DFT results

- aqueous cleavage of the Si-H bond of Si(OH)-H on an edge of a ten-atom cage cut from silicon and capped with H, as on a (100) face (a cluster model of silicon) by HF with H3O⁺, associative route in 1 M pre-associated etchant with 3 extra explicit solvent waters: r²SCAN-D4/SMD//B3LYP-D4 (remark: this method missed its lab check) Gibbs energy of the reactant complex relative to the separated reactants (25 °C) 19.6 kJ/mol, Gibbs energy of the first transition state relative to the separated reactants (Si-F forms and H transfer, 25 °C) 48.2 kJ/mol, Gibbs energy of the intermediate relative to the separated reactants (adduct, 25 °C) 51.7 kJ/mol, Gibbs energy of the second transition state relative to the separated reactants (Si-H breaks and 2 H transfers, 25 °C) 61.9 kJ/mol, Gibbs energy of the product complex relative to the separated reactants (25 °C) -69.3 kJ/mol
- Si–O bond cleavage in the low-k organosilicate cluster model Si(CH₃)₂(OH)–OSiH₃ by HF with HCl in aqueous solution, associative route in 1 M pre-associated etchant with 3 extra explicit solvent waters: ωB97M-V/SMD//B3LYP-D4 (remark: this method missed its lab check) Gibbs energy of the reactant complex relative to the separated reactants (25 °C) 17.9 kJ/mol, Gibbs energy of the first transition state relative to the separated reactants (Si-F forms and H transfer, 25 °C) 59.1 kJ/mol, Gibbs energy of the first intermediate relative to the separated reactants (adduct, 25 °C) 51.5 kJ/mol, Gibbs energy of the second transition state relative to the separated reactants (H transfer, 25 °C) 56.6 kJ/mol, Gibbs energy of the second intermediate relative to the separated reactants (adduct, 25 °C) 54.4 kJ/mol, Gibbs energy of the product complex relative to the separated reactants (25 °C) -1.2 kJ/mol
- Si–O bond cleavage in Si(OH)₃-OPO(OH)₂ (a cluster model of phosphosilicate glass) by H₂F₃⁻ in aqueous solution, with 3 extra explicit water molecules and 1 M etchant, via an associative route: LC-ωPBE-D3(BJ)/SMD//B3LYP-D4 (remark: this method missed its lab check) Gibbs energy of the reactant complex relative to the separated reactants (25 °C) -25.0 kJ/mol, Gibbs energy of the first transition state relative to the separated reactants (Si-F forms and 4 H transfers, 25 °C) 16.1 kJ/mol, Gibbs energy of the first intermediate relative to the separated reactants (adduct, 25 °C) -22.2 kJ/mol, Gibbs energy of the second transition state relative to the separated reactants (2 H transfers, 25 °C) 7.0 kJ/mol, Gibbs energy of the second intermediate relative to the separated reactants (adduct, 25 °C) -26.7 kJ/mol, Gibbs energy of the third transition state relative to the separated reactants (Si-O breaks and H transfer, 25 °C) -8.5 kJ/mol
- N(CH₃)₄⁺-assisted Si–N cleavage by aqueous OH⁻ in the Si(CH₃)(OH)₂-NHSiH₃ model of SiCN, associative route in 1 M pre-associated etchant with 3 extra explicit solvent waters: ωB97M-V/C-PCM//B3LYP-D4 (remark: this method missed its lab check) Gibbs energy of the reactant complex relative to the separated reactants (25 °C) -10.3 kJ/mol, Gibbs energy of the first transition state relative to the separated reactants (Si-O forms and H transfer, 25 °C) 38.3 kJ/mol, Gibbs energy of the intermediate relative to the separated reactants (adduct, 25 °C) 15.0 kJ/mol, Gibbs energy of the second transition state relative to the separated reactants (Si-N breaks and H transfer, 25 °C) 54.8 kJ/mol, Gibbs energy of the product complex relative to the separated reactants (25 °C) -47.9 kJ/mol